Within scalar-relativistic r2SCAN, a single gas-phase pair of neutral Hf and Os atoms (lowest electronic state found, relative to the separated-atom limit) (remark: not checked against measurements) is found to have an interatomic potential at 0.45 Å of 7241.1 eV, an interatomic potential at 0.5 Å of 5087.5 eV, an interatomic potential at 0.6 Å of 2572.5 eV, an interatomic potential at 0.7 Å of 1383.4 eV, an interatomic potential at 0.8 Å of 778.5 eV and an interatomic potential at 0.9 Å of 448.5 eV.
Within CCSD(T)//ωB97X-D3(BJ), the SnF2Br + F⁻ channel of DEA to gaseous SnF3Br (remark: not checked against measurements) is found to have a reaction threshold energy from thermochemistry at 0 K of 1.34 eV.
Within rev-vdW-DF2, Cu(dmap)2 adsorbed on Al-terminated θ-CuAl2(001) precovered with 1.6 dmap per nm² (1.83 nm² cell, dmap: 1-dimethylamino-2-propoxide) (remark: this method missed its lab check on clean surfaces; the layer rearranges into a higher form than its reference, and a lower one may exist) is found to have an adsorption energy ΔE_ads (exothermic negative) of -3.39 eV and a ΔΔE_ads vs. clean surface (positive = weaker binding) of 1.20 eV.
antipolar orthorhombic (Pbca) HfO2 with Ge on 18.8% of the cation sites (stress-free, one quasi-random Hf26Ge6O64 cell) was studied in LDA (remark: not checked against measurements), where its calculated bandgap (counting any defect levels) equals 3.19 eV.
loss of a C atom from CCO* to the Ru(10-11) surface, leaving CO* + C* was studied in harmonic transition-state theory on r2SCAN+rVV10//rev-vdW-DF2 (remark: the same calculation in rev-vdW-DF2 missed its lab check on barriers), where its log10 k_fwd (s⁻¹) at 200 °C equals 8.6, its log10 k_fwd (s⁻¹) at 300 °C equals 9.3, its log10 k_fwd (s⁻¹) at 400 °C equals 9.8 and its log10(k_rev/s⁻¹) at 300 °C, per site at unit coverages equals -0.9.
Within r2SCAN, a substitutional Mg atom in Ta (No. 229) (remark: the same calculation in PBEsol missed its lab check) is found to have an Ω_rel of 1.6 Å3, a slope of the defect formation energy versus biaxial strain in the (110) plane (tensile positive) of -19 meV/% and a formation energy change per unit tensile strain under [100] uniaxial stress of -5 meV/%.
Within rev-vdW-DF2, RuO on the Al-terminated (100) surface of RuAl is found to have a total net Bader charge summed over the adsorbate atoms of -2.54 e, a ΔΦ upon adsorption (1 adsorbate per 1.07 nm²) of 0.49 eV and a top harmonic vibrational frequency of the adsorbed species of 503 cm-1.
A surface Ti atom (bonded to 7 Si, and to C and Co of the adsorbate; 0.1 Å below the adsorbate-free surface's top heavy atom) beside intact adsorbed CoCp(CO)2 on clean C54-TiSi2(001) (at a coverage of 0.64/nm²) was studied in r2SCAN ΔSCF on r2SCAN+rVV10 geometries (remark: its lab check passed, but had no case like this; the thin slab distorts; the surface is metastable, as it has a lower form; at best metastable, as a reacted form is lower; a bond of the surface opens), where its titanium 2p3/2 core-electron binding energy shift (ΔCEBE) from the same level in the substrate equals 0.54 eV, its initial-state term of ΔEB(Ti 2p3/2) relative to the substrate line equals 0.78 eV and its core-hole screening contribution to the Ti 2p3/2 BE shift relative to the substrate signal equals -0.24 eV.
the (118)[1-10] symmetric tilt grain boundary in C11b MoSi2 was studied in PBEsol (remark: not checked against measurements), where its separation energy equals 3.47 J m⁻².
Within scalar-relativistic LDA, a single gas-phase pair of neutral Lu and Os atoms (lowest-energy state found, separate α and β spatial orbitals) (remark: unlike r2SCAN's) is found to have a net number of unpaired electrons at 0.45 Å of 3 and a net number of unpaired electrons at 0.5 Å of 3.
A Si atom (bonded to 2 N and 2 C) of intact adsorbed SiMe2(NMe2)2 on bare (110)-oriented tungsten surface (at a coverage of 0.88/nm²) was studied in PBEsol ΔSCF on r2SCAN+rVV10 geometries (remark: its lab check passed, but had no case like this; at best metastable, as a reacted form is lower; the hole is probably overscreened in this small cell), where its binding energy Eb of the silicon 2p3/2 level with respect to the Fermi energy after calibration to one experimental line equals 101.94 eV.
Within PBEsol, atomic selenium adsorbed on the (111) surface of Cu (No. 225) (unreconstructed, with the A step (close-packed, with a square microfacet), on the vicinal (557) surface with terraces 12.4 Å wide, one Se per 7.6 Å of step, with Se at the step, bonded to 1 Cu of the step's foot, 2 Cu of the terrace and 1 Cu of the step's edge) is found to have a height relative to the unrelaxed step edge of -0.16 Å, a lateral distance from the unrelaxed step edge (positive towards the lower terrace) of 2.60 Å and a nearest Se–Cu separation of 2.34 Å.
Within ωB97M-V//ωB97X-D3(BJ), gaseous SnH2(OH2) (name: aquadihydridotin) is found to have a Sn 5p weight in the excess-electron MO of the fragmented anion of 100 % and an RMS radius of the excess-electron orbital in the fragmented anion of 2.1 Å.
Within r2SCAN-D4//ωB97X-D3(BJ), dissociative ionization of gas-phase CrO2I2 by electron impact to give CrO2I⁺ + I + 2e⁻ (remark: not checked against measurements; the double hybrid and the other functionals disagree; includes a large, rough spin-orbit shift; a ground state's spin is unsure) is found to have a reaction threshold energy from thermochemistry at 0 K of 11.81 eV.
Within rev-vdW-DF2, the band of the rock of SiH2 bonded to I and O (mixed with the skeletal bend at SiH2 bonded to I and O; twist of SiH2 bonded to I and O; one mode per cell) at the reacting site after the step O-H* + SiH2I2 → O-SiH2I* + HI on a-SiO2 with 4.1 surface OH sites per nm² (cell area 1.5 nm²) (remark: such values missed their lab check in r2SCAN+rVV10; one small patch, and a learned potential made the glass; the product may have lower forms) is found to have a harmonic vibrational wavenumber ν̃ of 545 cm-1.
Within PBEsol (partly with r2SCAN force constants) + T-matrix and Boltzmann transport, Al-site Be in α-Al2O3 (defect charge -1, Be in a relaxed off-site position, scattering by free carriers excluded, 1e20 defects per cm³, mean over crystal directions) (remark: the same calculation in r2SCAN missed its lab check on dopants that give free carriers; the defect's scattering is probably a little low) is found to have a relative reduction in κph (300 K) of 13 % and a 300 K thermal resistivity rise due to defects of 4.2 m K/kW.
the aqueous equilibrium [Zn(H2O)6]²⁺ + H2NSO3⁻ ⇌ [Zn(H2NSO3)(H2O)5]⁺ + H2O (ligand, in any protonation state: sulfamate) was studied in ωB97M-V/C-PCM//B3LYP-D4 with no outer waters (remark: the same calculation in ωB97M-V/SMD missed its lab check), where its lg K for complex formation at 25 °C equals 4.1.
O vacancy with added N near the amorphous Al2O3/amorphous In3GaZn2O8 interface (distance from interface 1 into the amorphous In3GaZn2O8: 2.6 Å) was studied in HSE06 (remark: one site in one model; this method missed its lab check), where its isotropic hyperfine coupling constant A_iso of the 14N nucleus with the most spin density, charge state +3 equals 24.9 MHz.
An unsupported Ø 0.84 nm nanowire with [2-1-10] axial orientation, made of NbSi2 (No. 180) (18 atoms per unit cell, composition Nb6Si12) was studied in r2SCAN (remark: partly reconstructed from the ideal cut), where its average relaxation-induced bond strain with respect to the ideal as-cut geometry equals -2.2 % and its largest center-to-center distance between atoms across the nanowire equals 7.2 Å.
atomic O adsorbed on the clean NiAl(110) surface (surface coverage 1.08 /nm²) was studied in r2SCAN+rVV10 (remark: this method missed its lab check), where its adsorbate binding energy Eb (more negative = stronger binding) equals -6.11 eV and its E_ads (vs. ½ O2) equals -3.28 eV.
An In atom (bonded to 7 O; to 6 O without the defect; 3.94 Å from the defect) at interstitial H (charge -1; as H on metal; nearest metals Ga at 1.6 Å, In at 2.2 Å, Ga at 3.0 Å, Zn at 3.0 Å and Ga at 3.3 Å) in amorphous indium gallium zinc oxide with an atomic ratio of In:Ga:Zn = 2:3:1 was studied in r2SCAN (remark: such values missed their lab check, which had only other elements; a learned potential made the glass; usually not the lowest form at this charge; includes a lasting rearrangement of the glass), where its ¹¹⁵In nuclear quadrupole coupling constant (C_Q) equals -298 MHz and its electric-field-gradient (EFG) asymmetry η equals 0.41.
Within PBEsol on r2SCAN geometries, Si_i migration in Zr (No. 194) (remark: the same calculation in r2SCAN missed its lab check) is found to have an E_saddle,max − E_sub of 1.86 eV.
Within r2SCAN, the vacancy–H complex (V_In–H_i) in CuAu-I ordered In0.5Ga0.5As (No. 115) (ordered phase of the alloy, minimum-energy defect configuration at each q) (remark: one charge would lose its carrier to a band; not checked against measurements) is found to have an acceptor ionization energy (0/-1) of -0.03 eV, a pressure dependence of the (0/-1) level above EV, d(ET − EV)/dP of 2 meV/GPa and a pressure coefficient of the (0/-1) transition level relative to the conduction band, as depth below the CBM of 94 meV/GPa.
Ni in place of one Si atom 1.4 Å below the Si-terminated NiSi2(111) surface was studied in BEEF-vdW on rescaled rev-vdW-DF2 geometries (remark: the same calculation in rev-vdW-DF2 missed its lab check on pure metals), where its substitutional formation energy referenced to ferromagnetic solid Ni and to solid Si equals -0.10 eV and its seg. energy (ref. like site at depth 4.6 Å, negative favors this site) equals 0.35 eV.
An O atom (bonded to 1 In, 1 Ga and 1 Zn; 3.22 Å from the defect) at an O vacancy (charge +2; the missing O was bonded to 2 Ga and 1 Zn; nearest metals Ga at 2.3 Å, Ga at 2.8 Å, Zn at 3.4 Å and In at 4.0 Å) in amorphous InGaZnO4 of low density (5.24 g/cm³) was studied in HSE06 on r2SCAN geometries (remark: such values missed their lab check; a learned potential made the glass), where its ¹⁷O quadrupolar coupling constant C_Q equals 4.84 MHz.
gaseous HfCpF (name: (cyclopentadienyl)fluorohafnium) was studied in B2GP-PLYP-D3(BJ)//ωB97X-D3(BJ) (remark: not checked against measurements; not a one-electron transition, so may not be a spectrum's first strong band), where its ionisation energy (vertical) equals 6.93 eV.
PdBaAs2 (No. 63) (r2SCAN-relaxed structure, c < a < b) was studied in r2SCAN + SOC, where its Sharvin conductance per unit area through the (001) plane equals 0.387 ×10¹⁵ S/m², its Sharvin conductance per unit area through the (100) plane equals 0.321 ×10¹⁵ S/m², its Sharvin conductance per unit area through the (010) plane equals 0.149 ×10¹⁵ S/m², its Sharvin conductance per unit area through the (110) plane equals 0.313 ×10¹⁵ S/m², its Sharvin conductance per unit area through the (101) plane equals 0.380 ×10¹⁵ S/m² and its Sharvin conductance per unit area through the (011) plane equals 0.378 ×10¹⁵ S/m².
the gas-phase dissociative electron attachment e⁻ + EtPO3H2 → PO(OH)2⁻ + C2H5 (parent molecule: ethylphosphonic acid) was studied in PBE0-D3(BJ)//ωB97X-D3(BJ) (remark: not checked against measurements), where its reaction threshold energy from thermochemistry at 0 K equals 1.51 eV.
Within HSE06 on r2SCAN+rVV10 geometries, a freestanding (110)-oriented monoclinic HfO2 (P21/c) thin film with a thickness of 7 cation layers (no adsorbates) (remark: not checked against measurements; the k-mesh can miss a band edge) is found to have an IP (surface with the higher vacuum level) of 6.41 eV, an IE (lower-E_vac face) of 6.36 eV, a depth of the conduction band minimum below the higher of the two surface vacuum levels of 1.62 eV, an electron affinity of the surface with the lower vacuum level of 1.56 eV and a calculated bandgap (counting any surface states) of 4.79 eV.
an oxygen vacancy in a TaN(001)/m-HfO2(001)/TaN(001) electrode stack (N = 7.5×10¹³ cm⁻², m-HfO2 site coordinated to 3 Hf, 6.2 Å from the electrode's outermost plane at interface 2) was studied in HSE06 (remark: one site in one model; unstable Bader basins), where its number of electrons donated to the metal gate by the defect, Bader partitioning equals -0.01.
Within optB88-vdW//r2SCAN+rVV10, MoCl5 adsorbed on a full inhibitor layer of butyltrihydroxysilane (bound by Si(nBu)(OH)3 → SiC4H11O3* + ½ H2; 5.6 per nm²), less one molecule per cell, on clean (100) surface of TiN (1.78 nm² supercell) (remark: not checked against measurements; the adsorbed precursor is ionized, so this holds only at about one per cell) is found to have a molecular adsorption energy (negative if bound) of -1.52 eV.
the gas-phase reaction Si(CH3)3(N(CH3)2) + SiH3NHSiH3 → Si(CH3)3(N(SiH3)2) + HN(CH3)2 (second reactant: a molecular model of an imide bridge; surface modeled: silicon nitride) was studied in ωB97X-D3(BJ), where its first reactant's reacting Si–N bond length equals 1.74 Å, its MBO of the reacting Si–N bond in reactant 1 equals 1.07, its Hirshfeld stockholder charge of the first reactant's silicon atom equals 0.41 e, its bond distance d(H–N) (reactant 2, reacting bond) equals 1.01 Å and its MBO of the reacting H–N bond in reactant 2 equals 0.91.